Calculated properties

Q: What does r2SCAN give for Dy₃Cu₄Ge₄ (Immm)?
A: The plasma energy is 3.20 eV, the rms Fermi velocity ⟨v_F²⟩^(1/2) is 6.11 ×10⁵ m/s, the ρ0λ product is 30.9 ×10⁻¹⁶ Ω m², the ωp,min is 2.54 eV, the ωp,max is 3.91 eV and the product of resistivity and electron mean free path along the most favourable axis is 22.3 ×10⁻¹⁶ Ω m².

Q: What does r2SCAN give for Y₂Au₃Zn₄Al (P4̄m2)?
A: The plasma energy is 5.76 eV, the rms Fermi velocity ⟨v_F²⟩^(1/2) is 7.35 ×10⁵ m/s, the ρ0λ product is 11.4 ×10⁻¹⁶ Ω m², the ωp,min is 4.40 eV, the ωp,max is 6.33 eV and the product of resistivity and electron mean free path along the most favourable axis is 9.48 ×10⁻¹⁶ Ω m².

Q: What does r2SCAN give for NbNi₆Ge (P6̄m2)?
A: The plasma energy is 2.75 eV, the rms Fermi velocity ⟨v_F²⟩^(1/2) is 3.12 ×10⁵ m/s, the ρ0λ product is 20.9 ×10⁻¹⁶ Ω m², the ωp,min is 2.02 eV, the ωp,max is 3.82 eV and the product of resistivity and electron mean free path along the most favourable axis is 10.8 ×10⁻¹⁶ Ω m².

Q: What does r²SCAN+U give for HoNiO₃ perovskite (Pnma)?
A: The plasma energy is 2.03 eV, the rms Fermi velocity ⟨v_F²⟩^(1/2) is 3.63 ×10⁵ m/s, the ρ0λ product is 46.3 ×10⁻¹⁶ Ω m², the ωp,min is 1.89 eV, the ωp,max is 2.11 eV and the product of resistivity and electron mean free path along the most favourable axis is 40.1 ×10⁻¹⁶ Ω m².